Simulation summary

Within SOGGA, Ca4Te3O in Pm-3m is found to have an orientationally averaged effective hole mass (harmonic average) of 0.472 m₀, a Hill-averaged shear modulus G_H of 28.73 GPa, a Hill-averaged Young's modulus of 71.14 GPa, a highest zone-center phonon frequency of the computed cell of 234.8 cm^-1, a polycrystalline Poisson's ratio ν (Hill average) of 0.238 and a longitudinal sound velocity v_l (polycrystalline) of 4.466 km/s.